With HSE06 hybrid DFT, we obtain for an O vacancy with added H near the interface of amorphous HfO2 on amorphous In3GaZn2O8 (0.1 Å into the amorphous HfO2 from interface 1) (remark: one site in one model; the defect moves or rebonds away from this site; a lower structure may be missing; the passivant doesn't stay bonded at the defect; includes a wider rearrangement of the stack; not checked against measurements) an energy of reaction for passivation, atoms referenced to H2 molecules, Fermi energy at midgap of a-In3GaZn2O8 (negative = exothermic) of -1.78 eV. Calculations on Mg migration by the vacancy mechanism in Mo3Al (Pm-3n) (on Mo's site, paired with a vacancy of Mo) with optB86b-vdW on r2SCAN geometries (remark: not checked against measurements) yield a vacancy–solute binding energy, positive for attraction of 1.06 eV. Calculations on thermal ALD of Ni on Ni(111) using Ni(CH2CHCH2)2 and (CH3)2NNH2 (doses: 10 Pa for 2 s then 100 Pa for 10 s, with 5 s purges) with a mean-field microkinetic model on RPBE//rev-vdW-DF2 (worse than guessing on published processes) (remark: this model missed its lab check; the model has no sink for the precursor's carbon, so any that stays limits growth; no growth of Ni; that may be false, as this functional puts deposition too far uphill) yield a net areal density of Ni atoms added per cycle at 100 °C of 0.00 atoms/nm². With r2SCAN meta-GGA, we obtain for the 13 O atoms (those within 4 Å of the defect) at an O vacancy (charge +2; the missing O was bonded to 3 In and 1 Ga; nearest metals In at 2.2 Å, Ga at 2.2 Å, In at 2.3 Å, In at 2.5 Å and In at 3.3 Å) in amorphous indium-gallium oxide (3:1 In:Ga) (remark: not checked against measurements; a learned potential made the glass; the structure isn't a minimum in HSE06; without the cell's charged background, about 0.2 eV higher per unit of positive charge) an average O 1s XPS binding-energy shift (initial-state approximation, referenced to the same atoms without the defect) of 0.45 eV. Calculations on gaseous VPhCl3 (name: trichloro(phenyl)vanadium) with B2GP-PLYP-D3(BJ)//ωB97X-D3(BJ) (remark: not checked against measurements) yield an ionisation energy (vertical) of 7.75 eV, an AIE of 7.61 eV, a vertical electron affinity (VEA) of 2.77 eV and an EA_adiab of 3.23 eV. Calculations on Zr on La's site next to interstitial O in hexagonal La2O3 (P-3m1) (charge 0, spin 1/2, about Cs symmetry, nucleus: La with 7 O at 2.28 to 2.78 Å, 5.51 Å from the atom with the most spin) with DD-PBE0 on HSE06 geometries (remark: this charge is never the stable one) yield a Voronoi spin population of the atom of 0.001 electrons. Calculations on Fe on Zr's site in monoclinic ZrO2 (P21/c) (charge -2, spin 2, about C1 symmetry, nucleus: O with 2 Zr at 2.00 to 2.03 Å and 1 Fe at 2.15 Å, 2.15 Å from the atom with the most spin) with r2SCAN on HSE06 geometries (remark: in a test radical the isotropic part was over 25% off the all-electron value) yield a ¹⁷O A_iso of -10.7 MHz and an anisotropic ¹⁷O hyperfine coupling constant b (A∥ = a + 2b) of -2.28 MHz. With r2SCAN meta-GGA, we obtain for a missing Zn atom (v(Zn)) in zinc-blende ZnSe (#216) (charge -2, atom: Zn with 4 Se at 2.38 to 2.49 Å, 3.9 Å from the defect) a ground-state q_Bader(Zn) of 0.79 e and a change in Zn Bader charge relative to the perfect crystal of -0.01 e. With r2SCAN with half a core hole, we obtain for an O atom (neighbours Ga at 1.84 Å (which has 5 O), Ga at 1.85 Å (4 O), Ga at 1.86 Å (4 O)) in amorphous gallium-zinc oxide (2:1 Ga:Zn) (pristine structure from quench run 3, 1 eV line broadening, absolute energy scale set by the measured peak of ZnO) (remark: not checked against measurements; a learned potential made the glass) a peak absorption cross section at the oxygen K edge (1st peak out of 3) of 1.34 Mb, an absolute height of the 2nd of 3 peaks in the oxygen K-edge absorption spectrum of 1.48 Mb and an oxygen K-edge X-ray absorption cross section at peak 3 of 3 of 0.43 Mb. Calculations on an Al-on-Zn substitution (Al(Zn)) in ZnInGaO4 (#160) (modeled as ordered, q = +1 defects at 1E20/cm³, 300 K, single-mode relaxation-time approximation, no phonon scattering by electrons or holes) with HSE06 (partly with r2SCAN force constants) + T-matrix and Boltzmann transport (remark: the same calculation in r2SCAN missed its lab check on dopants that give free carriers; the defect's scattering is probably a little low; the real, disordered material conducts heat much less well) yield a MFP below which phonons contribute 50% of the lattice thermal conductivity of 170 nm. Calculations on a Cl atom (bonded to Si) of intact adsorbed SiH3Cl on clean TiN(100) (surface coverage 0.86 nm⁻²) with RPBE ΔSCF on r2SCAN+rVV10 geometries (remark: its lab check passed, but had no case like this; at best metastable, as a reacted form is lower; the hole is probably overscreened in this small cell; a charge-transfer final state, so the main line may lie higher) yield a Cl 2p3/2 binding energy (referenced to the Fermi level, calibrated to one measured line) of 199.30 eV. Calculations on an O atom (bonded to 2 Ga and 1 Zn at 1.85 to 2.00 Å) in non-crystalline In–Ga–Zn oxide with [In]:[Ga]:[Zn] = 1:3:6 (quenched, defect-free, sample ID 5) with LAK on r2SCAN geometries (remark: such values missed their lab check; a learned potential made the glass) yield a NQCC C_Q for ¹⁷O of 4.17 MHz. Calculations on a Ga atom (bonded to 4 O at 1.82 to 1.88 Å) (the 2nd highest in coupling of 3 such) in amorphous Ga-Zn oxide (Ga:Zn = 1:1) (defect-free, quenched sample 5) with LAK on r2SCAN geometries (remark: such values missed their lab check; a learned potential made the glass) yield a ⁷¹Ga quadrupolar coupling constant C_Q of 8.2 MHz. Calculations on an added silver atom in amorphous SiO2 with OH/Si = 1/6 (average of the lowest-energy sites of the cells) with r2SCAN+rVV10 on r2SCAN geometries (remark: not checked against measurements; the glass is a bond-switching model) yield a (1−/1+) charge transition level above the VBM of 4.24 eV. Calculations on Au on Si's site in 3C-SiC (F-43m) (net spin 2 μB at charge +1 and 3 μB at charge 0) with HISS (remark: such barriers missed their lab check, and real ones can be far lower) yield a ΔEb for hole capture, q = 0 (classical, from potential energy curves along the configuration coordinate) of 0.23 eV and a Marcus barrier for valence-band hole capture by the 0 charge state of 0.19 eV. Calculations on an O atom (bonded to 3 In; 3.15 Å from the defect) at interstitial H (charge -1; as H on metal; nearest metals In at 1.9 Å, In at 2.8 Å, In at 2.8 Å, In at 3.1 Å and In at 3.5 Å) in In2O3 with an amorphous structure with HSE06 on r2SCAN geometries (remark: such values missed their lab check; a learned potential made the glass; usually not the lowest form at this charge; the sign means little, as η is near 1) yield a NQCC C_Q for ¹⁷O of 3.89 MHz. With PBEsol on r2SCAN geometries, we obtain for an Ir-on-Sc substitution (Ir(Sc)) in ScAl (#221) (remark: not checked against measurements; may not be converged with the cell's size) a solution energy of Ir relative to bulk Ir and bulk Sc of -0.04 eV. Calculations on Pmc2₁ MgZnO2 with an Nb-for-Zn substitution level of 3.12% (6.6×10²⁰ cm⁻³) (ordered alloy, periodically repeated neutral dopants, lattice constants fixed at the undoped r2SCAN values, no SOC) with LAK on r2SCAN geometries (remark: not checked against measurements) yield a dopant scattering strength for electrons 0.78 eV from the band edge at scattering vector 0.56 Å⁻¹, as rms matrix element times cell volume of 63 eV Å³. With transition-state theory on rev-vdW-DF2//r2SCAN+rVV10, we obtain for the etch step (*NH)SiF(CH3)2 + HF(g) → *NH2 + SiF2(CH3)2(g) (HF breaking the last Si-N back bond) on α-cristobalite SiO2(101) slab terminated by 4.9 single Si–OH groups per nm² of surface (computational cell spanning 1.63 nm² in the surface plane) (remark: r2SCAN+rVV10 missed its lab check on barriers) a log10 of the reaction rate per free site in s⁻¹ from the gas phase at 1 Torr and 25 °C of 0.4, a log10 of the reaction rate per free site in s⁻¹ from the gas phase at 1 Torr and 250 °C of 1.4, a log10 of the reaction rate per free site in s⁻¹ from the gas phase at 1 Torr and 600 °C of 2.0, a log10 of the rate constant in s⁻¹ for reaction from the adsorbed state at 25 °C of 4.4, a log10 of the rate constant in s⁻¹ for reaction from the adsorbed state at 250 °C of 7.7 and a log10 of the rate constant in s⁻¹ for reaction from the adsorbed state at 600 °C of 9.4. With DD-PBE0 on HSE06 geometries, we obtain for B on Ga's site next to P on N's site in wurtzite GaN (P63mc) (charge +1, spin 1/2, about Cs symmetry, nucleus: Ga with 4 N at 1.95 to 2.09 Å, 3.1 Å from the atom with the most spin) (remark: this charge is never the stable one) a ⁶⁹Ga quadrupole coupling constant of 20.1 MHz and a Voronoi spin population of the atom of 0.000 electrons. Calculations on Ti(NH2)2I2 + NH3 → Ti(NH2)3I + HI (gas-phase protonolysis) with PBE0-D3(BJ)//ωB97X-D3(BJ) (remark: the same calculation in ωB97M-V missed its lab check on activation energies; the saddle lies below the separated products) yield a Δ‡H at 298 K (singlet PES, referenced to separated reactants) of 38.4 kJ/mol. With PBEsol on HSE06 geometries, we obtain for a Te–Pt defect pair (Te(Si)–Pt(Si)) in diamond cubic Si (#227) (charge +1, spin 1/2, about Cs symmetry, nucleus: Si with 1 Pt at 2.32 Å and 3 Si at 2.33 to 2.41 Å, 2.32 Å from the atom with the most spin, mean of 2 alike) a Voronoi spin population of the atom of 0.051 electrons. With rev-vdW-DF2//r2SCAN+rVV10, we obtain for the reaction ScI* + 2 F* → Sc vacancy + ScF2I(g) at a top Sc atom (originally bonded to 6 F) on ScF3(100) (6-fold coordinated site) (simulation cell with a 1.62 nm² cross-section parallel to the surface) (remark: not checked against measurements; includes a rearrangement of the surface; the vacancy's form may be peculiar to r2SCAN+rVV10) an etch product desorption energy of 4.29 eV. With HSE06 on r2SCAN geometries, we obtain for V-substituted Si (Fd-3m, dopant site fraction 3.12%, dopant density 1.5×10²¹ cm⁻³) (periodically doped with neutral impurities, r2SCAN cell parameters from before doping, excluding SOC) (remark: not checked against measurements; unreliable, as the coarse k-mesh may polarize the carriers falsely; its carriers are neither clearly free nor bound) a CBM spin splitting (minority − majority) of -0.027 eV.